Calculations on the Mo2N(001) slab (β phase, Mo/N termination) with MoO2(NH)Cl2 adsorbed with rev-vdW-DF2 yield a length of the N–H bond in the adsorbed state of 1.02 Å and a length of the Mo–O bond in the adsorbed state of 1.89 Å.
Calculations on CH2C(N)NH on Ni/Si-terminated NiSi(111) with rev-vdW-DF2 yield a length of the N–H bond in the adsorbed state of 1.02 Å.
Calculations on Hf(NH2)I on Hf/N-terminated HfN(100) with rev-vdW-DF2 (remark: the program warned about an electronic state) yield a length of the N–H bond in the adsorbed state of 1.03 Å.
Calculations on CH3NHCH2 adsorbed on Al/Co-terminated CoAl(110) with rev-vdW-DF2 yield a length of the N–H bond in the adsorbed state of 1.03 Å.
With rev-vdW-DF2, we obtain for Ti(HBr)(NH) on N/Ti-terminated TiN(100) a length of the N–H bond in the adsorbed state of 1.02 Å.
Calculations on CHNH surface species on a TaSi2(10-12) slab with silicon termination with rev-vdW-DF2 yield a length of the N–H bond in the adsorbed state of 1.03 Å.
With rev-vdW-DF2, we obtain for CHCHNH on Al/Ni-terminated NiAl(110) a length of the N–H bond in the adsorbed state of 1.02 Å.